When FeNi2GaN (P4/mmm) is calculated with r2SCAN, the optical dielectric constant (real part, 633 nm) is 5.8 and the imaginary part of the relative permittivity at 633 nm is 15.